{"formula": "a-In–Ga–Zn–O with cation ratio In:Ga:Zn = 5:1:3", "case": "Zn atom (bonded to 5 O; 3.80 Å from the defect) at an O vacancy (charge 0; the missing O was bonded to 3 In and 1 Ga; nearest metals In at 2.0 Å, In at 2.1 Å, In at 2.3 Å, Ga at 2.6 Å and In at 3.5 Å)", "xc": "r2SCAN", "remark": "not checked against measurements; a learned potential made the glass; it may ionize in a larger cell; with the core hole its sign may differ", "initial-state contribution to the Zn 1s binding energy shift from the average over Zn atoms in the defect-free film [eV]": -0.11, "Zn 1s binding energy shift without final-state effects, relative to the same atom in the absence of the defect [eV]": 0.01}
{"formula": "melt-quenched amorphous InGaZnO4 (quench rate 270 K/ps)", "case": "Zn atom (bonded to 4 O; 3.24 Å from the defect) at interstitial H (charge -1; as a hydroxyl; nearest metals Zn at 2.5 Å, Ga at 2.6 Å, Zn at 2.6 Å, Ga at 2.8 Å and In at 2.8 Å)", "xc": "r2SCAN", "remark": "not checked against measurements; a learned potential made the glass; it may ionize in a larger cell; metals trap two of the electrons, and in HSE06 such forms are almost never as stable as charge +1; without the cell's charged background, about 0.2 eV higher per unit of positive charge; with the core hole its sign may differ", "initial-state contribution to the Zn 1s binding energy shift from the average over Zn atoms in the defect-free film [eV]": -0.25, "Zn 1s binding energy shift without final-state effects, relative to the same atom in the absence of the defect [eV]": -0.13}
{"formula": "amorphous InZnO_x (In/Zn = 1/5)", "case": "Zn atom (bonded to 4 O; 3.61 Å from the defect) at an O vacancy (charge +2; the missing O was bonded to 2 In and 2 Zn; nearest metals In at 1.8 Å, Zn at 2.2 Å, Zn at 2.5 Å, In at 2.9 Å and Zn at 3.2 Å)", "xc": "r2SCAN", "remark": "not checked against measurements; a learned potential made the glass; without the cell's charged background, about 0.2 eV higher per unit of positive charge; with the core hole its sign may differ", "initial-state contribution to the Zn 1s binding energy shift from the average over Zn atoms in the defect-free film [eV]": -0.12, "Zn 1s binding energy shift without final-state effects, relative to the same atom in the absence of the defect [eV]": 0.14}
{"formula": "amorphous Ga-Zn oxide (Ga:Zn = 1:2)", "case": "Zn atom (neighbours O at 1.87, 1.93, 2.04 and 2.14 Å; nearest metal Ga at 2.83 Å; 2.54 Å from the defect) at an O vacancy (charge +2; the missing O was bonded to 1 Ga and 2 Zn; nearest metals Zn at 2.1 Å, Ga at 2.5 Å, Zn at 2.5 Å, Ga at 2.6 Å and Ga at 3.7 Å)", "xc": "r2SCAN", "remark": "not checked against measurements; a learned potential made the glass; without the cell's charged background, about 0.2 eV higher per unit of positive charge; with the core hole its sign may differ", "initial-state contribution to the Zn 1s binding energy shift from the average over Zn atoms in the defect-free film [eV]": 0.51, "Zn 1s binding energy shift without final-state effects, relative to the same atom in the absence of the defect [eV]": 0.58}